Computed values

* Cl transfer from adsorbed SiBr<sub>2</sub>Cl to the Si/Ti-terminated C54-TiSi<sub>2</sub>(131) surface (unit cell with a < b < c) to give SiBr<sub>2</sub>* and Cl*: harmonic transition-state theory on r2SCAN+rVV10//rev-vdW-DF2 (remark: the same calculation in rev-vdW-DF2 missed its lab check on barriers; a reactant or product has no intact minimum; further bonds break past the saddle) log10 of the forward rate constant in s⁻¹ (200 °C) 10.8, log10 of the forward rate constant in s⁻¹ (300 °C) 11.1, log10 of the forward rate constant in s⁻¹ (400 °C) 11.4
* AlN(10-10) with all Al on-top sites singly occupied by NH<sub>2</sub> and all N on-top sites by H, band of the bend of NH bonded to three Al (the highest in wavenumber of 4 such; one mode per cell) at the reacting site after the step N-H* + SiMe3(NMe2) → N-SiMe3* + HNMe2, cell area 0.9 nm²: rev-vdW-DF2 (remark: not checked against measurements; the product may have lower forms) infrared intensity (per cell, field normal to the surface) 0.0 km/mol
* amorphous gallium-zinc oxide (1:2 Ga:Zn), Zn atom (bonded to 4 O; 2.57 Å from the defect) at an O vacancy holding two H (charge +2; as one H on metal and a hydroxyl; the missing O was bonded to 2 Ga and 1 Zn; nearest metals Ga at 1.8 Å, Ga at 1.9 Å, Zn at 2.3 Å, Zn at 2.7 Å and Zn at 3.6 Å): LAK on r2SCAN geometries (remark: such values missed their lab check; a learned potential made the glass) quadrupole coupling C_Q of ⁶⁷Zn -5.8 MHz
* 3C-SiC (F-43m), Ni on Si's site, charge -1, 3 unpaired electrons: HSE06 (partly with r2SCAN force constants) + T-matrix (remark: not checked against measurements; the defect's scattering is probably a little low; a weak resonance can come from the cell's size; leaves out scattering by the defect's spin or reorientation; from a small supercell, whose images affect the defect strongly) resonant phonon-scattering frequency 6.0 THz
* InAs (F-43m) with Sn on 3.7% of the In sites (6.6×10²⁰ cm⁻³), periodic array of neutral dopants, at the undoped r2SCAN+rVV10 lattice, no spin-orbit coupling: r²SCAN (remark: the same calculation in HSE06 missed its lab check; the sampled k-points may miss some valleys) rise of the absorption edge (undoped host with as many electrons in jellium) 1.438 eV, optical effective mass (undoped host with as many electrons in jellium) 0.238 m_e, unscreened plasma energy (undoped host with as many electrons in jellium) 1.95 eV
* vacuum-separated ZrO<sub>2</sub> (110) slab containing 8 cation layers and constructed from the monoclinic structure (space group P21/c), 1 HCl(ads) per side per cell, cell area 39 Å²: r2SCAN+rVV10 (remark: not checked against measurements) effective coordination number in cation layer 1 (counted from the surface, mean of both faces) 5.9, effective coordination number in cation layer 2 (counted from the surface, mean of both faces) 6.7, effective coordination number in cation layer 3 (counted from the surface, mean of both faces) 6.7, effective coordination number in cation layer 4 (counted from the surface, mean of both faces) 6.7
* [Ru(C<sub>2</sub>H<sub>7</sub>O<sub>7</sub>P<sub>2</sub>)(H<sub>2</sub>O)<sub>5</sub>]²⁺(aq), octahedral, doublet, ligand bound by 1 phosphoryl O, protonated at alcohol O and phosphoryl O ×3; ligand, in any protonation state: 1-hydroxyethane-1,1-diphosphonate: B3LYP-D4/C-PCM with no outer waters bond length from Ru to the ligand's phosphoryl O 1.996 Å, shortest bond length from Ru to water 2.033 Å, longest bond length from Ru to water 2.088 Å
* trigonally bonded (sp²) a-BN, one Ar atom, at the transition state in the bottleneck of one simulation cell, within a ring of 9 B and 9 N, centered 2.13 Å from the nearest atom of the unperturbed glass, shortest contact Ar···N 2.53 Å: r2SCAN+rVV10 (remark: the glass is a bond-switching model; bonds of the glass change) Bader charge of Ar -0.03 e, largest displacement of an atom of the glass 0.45 Å, strain energy of the glass 0.76 eV